Calculated properties

crystal; symmetry; theory; remark; net moment [μB/atom]
HgFe2O4; Fd-3m; r2SCAN+U; -; 0.00
Mn5O12Ta2; R-3; r2SCAN meta-GGA; -; 0.00
Sb2SiTe2Zn3; P-4m2; r2SCAN+rVV10; -; 0.00
CsCuSe; P63/mmc; optB86b-vdW; -; 0.00
Fe4Ge3Ni2Si3Y3; Imm2; r2SCAN meta-GGA; -; 0.00
ordered RuSe1.5S0.5; P21; r2SCAN+rVV10; -; 0.00
CaRu2Si; R-3m; r2SCAN meta-GGA; -; 0.00
AlCl3O2S; P-1; r2SCAN+D4; -; 0.00
Fe2Mn3O8; C2/m; r2SCAN meta-GGA; -; 0.00
CoHO2; Fdd2; r2SCAN meta-GGA; -; 0.00
Cs4BiSbCl12; R-3m; r2SCAN+rVV10; -; 0.00
NaO6PrTc2; Pmn21; r2SCAN meta-GGA; 4f moments left out; 0.00
AgI; I4/mmm; r2SCAN+rVV10; -; 0.00
AlO3Y; Pnma; r2SCAN+rVV10; -; 0.00
Rb2NbClF6; Fmm2; HSE06+D3; -; 0.00
Cu2CoO3; C2/m; r2SCAN+U; -; 0.00
Ag7In5Tm4; P-43m; DFT (PBE); 4f moments left out; 0.00
AgP2RhSe6; P-31c; r2SCAN+rVV10; -; 0.00
BaHgSe2; Pa-3; r2SCAN+rVV10; -; 0.00
SSiTi; P4/nmm; r2SCAN meta-GGA; -; 0.00
NaO3Os; P21/m; r2SCAN meta-GGA; -; 0.00
monoclinic Li2O3Zr; C2/c; HSE06 hybrid DFT; -; 0.00
Ni6SiTi; Fm-3m; r2SCAN meta-GGA; -; 0.00
Pt5Sc2Ta; P4/mmm; DFT (PBE); -; 0.00
AuF6Li; P21/c; r2SCAN meta-GGA; -; 0.00
P2S3Se3Ti; R3; r2SCAN meta-GGA; -; 0.00
ordered In0.5Ga0.5S; P-6m2; rev-vdW-DF2; -; 0.00
GaLiN2Sr; P2/m; r2SCAN meta-GGA; -; 0.00
Cu2Se; P43212; HSE06 hybrid DFT; -; 0.00
Cs2Sn4Sr; C2/m; r2SCAN meta-GGA; -; 0.00
AlNb; Fd-3m; DFT (PBE); -; 0.00
B4UV; Cmmm; r2SCAN meta-GGA; -; 0.00